r²SCAN+U+rVV10 predicts that HPO3 (P21, #4) has a formation energy of -1.94 eV per atom. When HPO3 (phase not stated) is measured, the formation enthalpy is -948.5 kJ/mol (single crystal, 298 K).
r2SCAN gives Sr2Ti6N9 (P-31m, #162) a formation energy of -1.63 eV per atom.
r2SCAN gives Re3Al2B (P4132, #213) a formation energy of -0.08 eV per atom.
r²SCAN+rVV10 gives In5Te6 (C2/m, #12) a formation energy of -0.41 eV per atom.